Calculated properties

At the harmonic transition-state theory on RPBE//rev-vdW-DF2 level, the reaction SiCl4* → SiCl3* + Cl* on Si-terminated Mo3Si(110) precovered with 11.8 N per nm² (1.35 nm² cell) (remark: the surface itself rearranges; the layer rearranges into a lower form than its reference; the layer has a lower arrangement that the search missed; counts from the reactant's rearranged layer; may include a further rebuilding of the surface; the reactant is unbound in this method, so this means little) shows a log10 k_f(200 °C) in s⁻¹ of 4.9, a log10 k_f(300 °C) in s⁻¹ of 6.1 and a log10 k_f(400 °C) in s⁻¹ of 7.0. At the harmonic transition-state theory on rev-vdW-DF2 level, the elementary step Ti(HI)(NH)I3* → Ti(NH)I3* + HI* on TiN(100) with mixed N/Ti termination (remark: this method missed its lab check on barriers) shows a log10 k_f(200 °C) in s⁻¹ of 12.5, a log10 k_f(300 °C) in s⁻¹ of 12.6 and a log10 k_f(400 °C) in s⁻¹ of 12.6. According to harmonic transition-state theory on optB88-vdW//rev-vdW-DF2, the reaction Mo(CH2CHCH2)Cp(CO)2* + O* → MoCp(CO)2* + CH2CH(CH2)O* on Mo(111) (remark: the same calculation in rev-vdW-DF2 missed its lab check on barriers; a lower path, on which other bonds change too, may exist; the barrier may be far too high, as the path may not begin at the reactant's lowest pose; only an estimate, as no saddle converged) has a log10 of the site-normalized forward rate constant in s⁻¹ at unit coverages, 200 °C of -0.8, a log10 of the site-normalized forward rate constant in s⁻¹ at unit coverages, 300 °C of 1.8, a log10 of the site-normalized forward rate constant in s⁻¹ at unit coverages, 400 °C of 3.6 and a log10 of the reverse rate constant in s⁻¹ at 300 °C, per site at unit coverages of 7.2. According to harmonic transition-state theory on rev-vdW-DF2, the reaction SiH3CH3* → CH3* + SiH3* on Si-terminated C54-TiSi2(111) precovered with 5.9 I per nm² (1.36 nm² cell) (remark: this method missed its lab check on clean surfaces' barriers; the layer has a lower arrangement that the search missed; DFT didn't follow the whole path) has a log10 k_f(200 °C) in s⁻¹ of -6.3, a log10 k_f(300 °C) in s⁻¹ of -3.5, a log10 k_f(400 °C) in s⁻¹ of -1.6 and a log10 of the reactive sticking coefficient at 300 °C, neglecting site blocking by the layer of -15.8. According to harmonic transition-state theory on rev-vdW-DF2, the reaction Rh(EtCp)(chd)* → Rh(EtCp)* + chd* on Rh(111) precovered with 10.2 H per nm² (1.57 nm² cell, chd: 1,3-cyclohexadiene) (remark: this method missed its lab check on clean surfaces' barriers; DFT didn't follow the whole path; may be too fast, as any rise to the separated fragments isn't counted) has a log10 k_f(200 °C) in s⁻¹ of -12.0, a log10 k_f(300 °C) in s⁻¹ of -8.1, a log10 k_f(400 °C) in s⁻¹ of -5.3 and a log10 of the reactive sticking coefficient at 300 °C, neglecting site blocking by the layer of -14.5. According to harmonic transition-state theory on RPBE//rev-vdW-DF2, Nb(CH3)3Cl2* + H* → Nb(CH3)2Cl2* + CH4* on Si-terminated NbSi2(10-12) with a H precoverage of 9.8 per nm² (simulation cell of 1.53 nm² in the surface plane) (remark: the layer rearranges into a higher form than its reference, and a lower one may exist; may be too fast, as any rise to the separated fragments isn't counted) has a log10 of the site-normalized forward rate constant in s⁻¹ at unit coverages, 200 °C of 9.5, a log10 of the site-normalized forward rate constant in s⁻¹ at unit coverages, 300 °C of 10.3 and a log10 of the site-normalized forward rate constant in s⁻¹ at unit coverages, 400 °C of 10.8. At the harmonic transition-state theory on RPBE//rev-vdW-DF2 level, the reaction Ir(cod)(Cp)* → Ir(cod)* + (Cp)* on Ir(211) precovered with 7.7 NH per nm² (1.82 nm² cell, cod: 1,5-cyclooctadiene) (remark: an adsorbate's ring lies on the surface, and has nearly left its metal; a lower path may have been missed; DFT didn't follow the whole path; may be too fast, as any rise to the separated fragments isn't counted; the reactant is unbound in this method, so this means little) shows a log10 k_f(200 °C) in s⁻¹ of 4.5, a log10 k_f(300 °C) in s⁻¹ of 6.2 and a log10 k_f(400 °C) in s⁻¹ of 7.4. At the harmonic transition-state theory on optB88-vdW//rev-vdW-DF2 level, the reaction Si(CH3)2(OCH(CH2N(CH3)2)(CH3))* → dmap* + Si(CH3)2* on Ni(111) (dmap: 1-dimethylamino-2-propoxide) (remark: the same calculation in rev-vdW-DF2 missed its lab check on barriers) shows a log10 k_f(200 °C) in s⁻¹ of 4.9, a log10 k_f(300 °C) in s⁻¹ of 6.3, a log10 k_f(400 °C) in s⁻¹ of 7.4 and a log10 of the reverse rate constant in s⁻¹ at 300 °C, per site at unit coverages of 7.0. At the harmonic transition-state theory on rev-vdW-DF2 level, the conversion of adsorbed O3 to adsorbed O2 plus adsorbed oxygen on Ru(10-15) covered beforehand by 2.2 TMM per nm² (1.35 nm² cell, tmm: trimethylenemethane) (remark: this method missed its lab check on clean surfaces' barriers; an adsorbed state may be short-lived; it may split as it lands; the layer has a lower arrangement that the search missed; the layer rearranges into a higher form than its reference, and a lower one may exist; the search may have missed a lower arrangement of the layer; the barrier may be far too high, as the top wasn't joined to the reactant; no saddle, as the path falls straight to the products; further bonds break past the saddle) shows a log10 k_f(200 °C) in s⁻¹ of 6.1, a log10 k_f(300 °C) in s⁻¹ of 7.3 and a log10 k_f(400 °C) in s⁻¹ of 8.1. According to harmonic transition-state theory on rev-vdW-DF2, the reaction Si3H8* → SiH3SiH2* + SiH3* on Ni-terminated δ-Ni2Si(100) (axes b < a < c) precovered with 2.9 CH2CHCH2 per nm² (simulation cell of 1.05 nm² in the surface plane) (remark: this method missed its lab check on clean surfaces' barriers; the layer rearranges into a higher form than its reference, and a lower one may exist; an adsorbate has partly split; it may split as it lands) has a log10 k_f(200 °C) in s⁻¹ of 6.2, a log10 k_f(300 °C) in s⁻¹ of 7.4 and a log10 k_f(400 °C) in s⁻¹ of 8.3. At the harmonic transition-state theory on RPBE//rev-vdW-DF2 level, the reaction MoF6* + SiCl3* → MoF5* + SiCl3F* on Mo/Si-terminated tetragonal MoSi2(110) (remark: DFT didn't follow the whole path) shows a log10 of the site-normalized forward rate constant in s⁻¹ at unit coverages, 200 °C of 4.9, a log10 of the site-normalized forward rate constant in s⁻¹ at unit coverages, 300 °C of 6.2, a log10 of the site-normalized forward rate constant in s⁻¹ at unit coverages, 400 °C of 7.2 and a log10 of the reverse rate constant in s⁻¹ at 300 °C, per site at unit coverages of -6.2. At the harmonic transition-state theory on rev-vdW-DF2 level, the reaction CuCl* + Al* → AlCl* + Cu* on Al/Cu-terminated θ-CuAl2(101) (remark: this method missed its lab check on barriers) shows a log10 of the site-normalized forward rate constant in s⁻¹ at unit coverages, 200 °C of 8.3, a log10 of the site-normalized forward rate constant in s⁻¹ at unit coverages, 300 °C of 9.0, a log10 of the site-normalized forward rate constant in s⁻¹ at unit coverages, 400 °C of 9.6 and a log10 of the reverse rate constant in s⁻¹ at 300 °C, per site at unit coverages of 7.4.